| formula | space group | case | method | remark | result |
|---|---|---|---|---|---|
| ordered CaY2Hf0.5Ti0.5P4 | #12 | - | r²SCAN | - | density of states within about 0.4 eV of the Fermi level 0.156 states/eV per atom; energy of mixing from CaY2HfP4 and CaY2TiP4 in the P2/m structure 1.583 meV/atom |
| Co2Ni3Cu2 | #107 | neutral Ni_{Cu} defect (next to 8 Cu and 4 Ni), supercell of 35 atoms | r²SCAN | - | mean outward shift of the defect site's first shell of neighbours -0.013 Å; largest shift of a host atom 0.017 Å |
| Cs2BaZnCdS4 | #8 | - | r²SCAN | - | mean electron mass 0.32 electron masses |
| MgCdZnTe3 (010) | #8 | 6.7 Å thick | r2SCAN+SOC | doubtful: it includes the strain energy of another functional's geometry | surface energy 0.33 J/m² |
| Au8Ag3Al2 | Cmmm | - | MACE-MPA-0 (machine-learned potential) | - | bulk modulus 70 GPa |
| Ni8SnAs2 | P-1 | (100) surface, 8.2 Å film | DFT-LDA | doubtful: it includes the strain energy of another functional's geometry | surface energy 1.77 J/m² |
| Sr2In | #157 | Mg_{In} defect (6-fold site), on 1 of 9 sublattice sites | HSE | doubtful: it relaxed to a cell whose proportions differ from the given one's by over 8% | substitution energy 1.40 eV |
| Ti2Ag | #139 | Pb_{Ag} defect, on 1 of 9 sublattice sites | GGA-PBEsol | - | substitution energy 0.19 eV |